Calculated properties

According to r2SCAN+D3(BJ), ordered HfNbSe1.5S0.5Te2 in P1, triclinic has a mixing energy relative to HfNbSe2Te2 and HfNbS2Te2 in the Cm structure of 4.064 meV/atom.